compound; symmetry; functional; remark; result; expt.
InSn3; Immm; DFT (r2SCAN); -; formation energy 0.09 eV/atom; -
ScInSn2Cl8; P-1; r2SCAN+rVV10; -; formation energy -1.58 eV/atom; -
tetragonal Ti4IrBi2; I4/mcm, no. 140; DFT (r2SCAN); -; states at the Fermi level 0.37 per eV per atom; -
tetragonal Pd5AuAl; P4/mmm, no. 123; DFT (r2SCAN); -; "interband ε2 (3 eV) 10; interband ε2 (5 eV) 5.3"; -
monoclinic HfTaN; C2/m, no. 12; DFT (r2SCAN); metallic, and in good metals electrons carry most of the heat; "bulk over shear modulus 1.73; longitudinal sound speed 5.45 km/s; transverse sound speed 3.11 km/s; mean sound speed 3.46 km/s; Debye temperature 425 K; minimum lattice thermal conductivity 1.1 W/(m K)"; -
hexagonal BaFe12O19; P6_3/mmc, no. 194; r2SCAN+U; -; magnetisation 0.66 T; saturation magnetisation = 0.48 T (hexagonal, 300 K)
orthorhombic CsYbGaTe3; Cmcm, no. 63; r2SCAN+rVV10; -; calculated band gap with spin-orbit coupling 0.00 eV; -
Ca2CuIrO6; P-1; DFT (r2SCAN); -; "elastic constant (C45) -12.5 GPa; elastic constant (C46) 8.6 GPa; elastic constant (C56) 4.3 GPa"; -
triclinic Sm2Si2O7; P-1, no. 2; DFT (r2SCAN); -; "elastic constant (C11) 174 GPa; elastic constant (C12) 63.4 GPa; elastic constant (C13) 45.6 GPa; elastic constant (C22) 178 GPa; elastic constant (C23) 74.5 GPa; elastic constant (C33) 178 GPa"; -
monoclinic W5Mo7; P2/m, no. 10; DFT (r2SCAN); -; "mean Bader basin volume (W) 16.5 Å³; mean Bader basin volume (Mo) 15.2 Å³"; -
tetragonal La2PtZn3Al4; P-4m2, no. 115; DFT (r2SCAN); -; "states at the Fermi level per eV per atom of its element (La 5d) 0.79; states at the Fermi level per eV per atom of its element (La 4f) 0.077; states at the Fermi level per eV per atom of its element (Pt 5d) 0.29; states at the Fermi level per eV per atom of its element (Zn 3d) 0.014; states at the Fermi level per eV per atom of its element (Al 3p) 0.33"; -
Ta6Nb5Al; Immm; DFT (r2SCAN); -; "permittivity at 633 nm (ε1) -9.2; permittivity at 633 nm (ε2) 15"; -